Formula & System & Theory & Remark & Segregation energy from the same defect in bulk Si (negative if bound) [eV] \\
\hline
diffusion of the B interstitial or interstitialcy along the Σ5 (210)[001] symmetric tilt grain boundary in diamond-cubic Si & charge state 0 & PBEsol & not checked against measurements & -0.61 \\